We ran r2SCAN ΔSCF on r2SCAN+rVV10 geometries on a Mo atom (in Cl3HMoO; bonded to O and 3 Cl, and to O of the surface) of the adsorbed product of the step O-MoCl4* + H2O → O-MoCl3(OH)* + HCl (earlier: MoCl5 binds at O-H and loses Cl as HCl) on hydroxyl-terminated α-Al2O3(0001) at a bridging OH coverage of 15.3 nm⁻² (adsorbed at a surface density of 0.73 × 10¹⁴ per cm²) (remark: its lab check passed, but had no case like this; its calibration, in a metal, may not carry over; the product may have lower forms; less sure, as electrons probably drifted into a level that the hole pulls down; about the mean of a spin-split line; functionals disagree widely; less sure for a transition metal in a compound) and found that its molybdenum 3d5/2 ionisation energy referred to the adsorbate-free surface's vacuum level after calibration against a single measured line is 236.01 eV. When a surface Mo atom (bonded to 10 Mo, and to F of the adsorbate; level with the adsorbate-free surface's top heavy atom; one of 4 alike) beside intact adsorbed MoF6 on pristine Mo(110) (adsorbed at a surface density of 0.89 × 10¹⁴ per cm²) is calculated with PBEsol ΔSCF on r2SCAN+rVV10 geometries (remark: its lab check passed, but had no case like this; at best metastable, as a reacted form is lower), the Fermi-referenced Mo 3d5/2 XPS binding energy calibrated to a single measured peak is 227.81 eV and the XPS chemical shift of Mo 3d5/2 from the substrate component is -0.08 eV. We ran RPBE ΔSCF on r2SCAN+rVV10 geometries on a Mo atom (bonded to 4 N) of gaseous bis(tert-butylimido)bis(dimethylamido)molybdenum (Mo(NtBu)2(NMe2)2) (isolated gas-phase molecule) (remark: its lab check passed, but lacked some of these elements; its calibration, in a metal, may not carry over; less sure for a transition metal in a compound) and found that its vacuum-referenced Mo 3d5/2 core-level binding energy calibrated against one experimental peak is 234.87 eV. We ran HSE06 ΔSCF on r2SCAN+rVV10 geometries on a Mo atom (bonded to 2 O and 2 Cl, and to 2 O of the surface) of intact adsorbed MoO2Cl2 on hydroxylated monoclinic ZrO2(-111), with 4.5 bridging OH per nm² (coverage 0.75 per nm²) (remark: its lab check passed, but had no case like this; its calibration, in a metal, may not carry over; a bond of the surface opens; less sure, as electrons probably drifted into a level that the hole pulls down; functionals disagree widely; less sure for a transition metal in a compound) and found that its molybdenum 3d5/2 ionisation energy referred to the adsorbate-free surface's vacuum level after calibration against a single measured line is 238.24 eV.